Simulation summary

compound & symmetry & theory & remark & result \\
\hline
AcScWO₆ & P312 & mTASK & - & mh* (harmonic average over directions) 0.922 m_e \\
K₂AgOI & P4/mmm & r2SCAN & doubtful & mh* (harmonic average over directions) 1.593 m_e \\
AgZnAsO₄ & I4̄ & mBJ & doubtful & mh* (harmonic average over directions) 3.362 m_e \\
K₃H₃Br₂ClI₃ & P1 & LDA & - & mh* (harmonic average over directions) 0.654 m_e; formation energy referenced to the Pm phases of KHClI and KHBrI 0.278 meV/atom \\